Computed values

## slab of Si(110) whose top-layer atoms are each capped with one H, etch step (*Si)(*SiH)2Si(OH) + H2O(g) → (*Si)(*SiH)Si(OH)2 + *SiH2 (H2O breaking the Si-Si chain bond), 1.25 nm² slab model
HSE06-D3(BJ)//r²SCAN+rVV10 with a ωB97M-V cluster correction results
remark: not checked against measurements
E_ads of the reactant (negative if bound): -0.33 eV
reaction energy from separated reactants to product: 0.19 eV

## α-cristobalite SiO2(101) terminated by 4.9 non-geminal single silanol groups per nm², reaction O-Sn(NMe2)3* + H2O → O-Sn(NMe2)2(OH)* + HNMe2 (co-reactant's ligand exchange; following O-H* + Sn(NMe2)4 → O-Sn(NMe2)3* + HNMe2; the grafted Sn is bonded to one O of the surface), lateral cell area of 1.63 nm²
ωB97M-V//r²SCAN+rVV10 results
remark: not checked against measurements
reactant adsorption energy (negative if bound): -0.72 eV
reaction energy ΔE, separated reactants → separated products: -0.04 eV
E(separated products, best site found) − E(separated reactants): -0.29 eV
reaction energy to the adsorbed product state, referenced to the separated reactants, before desorption: -0.72 eV
E_des (product): 0.68 eV